DFT results

At the RPBE//rev-vdW-DF2 level, the elementary step Al(C₂H₅)(CH₃O)* + * → Al(CH₃O)* + C₂H₅* on Al-terminated Al₃Ta(110) shows an Ea from the adsorbed reactant of 1.15 eV.
At the HSE06-D3(BJ)//r2SCAN+rVV10 level, the reaction MoCl5 → MoCl4* + Cl* at a full inhibitor layer of ethanol (bound by EtOH + OH* → C2H5O* + H2O; 4.7 per nm²) on a-Ta₂O₅ slab with 4.7 surface OH per nm² (surface cell area 1.27 nm²) (remark: not checked against measurements; an unconfirmed saddle; one patch of a glass that a learned potential made; the slab has a lower form) shows an energy of the transition state with respect to the separated reactants of -0.36 eV and an activation barrier relative to the adsorbed state of 0.31 eV.
At the ωB97X-D3(BJ) level, an intermediate formed when WF₆ undergoes gas-phase ligand exchange with AlCl₃ to yield WClF₅ and AlCl₂F (S = 0, new bonds formed and old bonds not yet broken) shows a r(Al–F) for the bond made in the reaction of 1.78 Å and an aluminum-fluorine bond order from Mayer analysis for the bond that the reaction forms of 0.65.
According to LAK on r2SCAN geometries, an O atom (bonded to 1 In, 1 Ga and 1 Zn; 2.84 Å from the defect) at interstitial H (charge -1; as H on metal; nearest metals Ga at 1.5 Å, In at 2.3 Å, Zn at 2.5 Å, Zn at 2.5 Å and Zn at 3.1 Å) in amorphous In-Ga-Zn oxide (In:Ga:Zn = 1:1:4) (remark: such values missed their lab check; a learned potential made the glass; usually not the lowest form at this charge; includes a lasting rearrangement of the glass) has an oxygen-17 quadrupolar coupling C_Q of 3.02 MHz.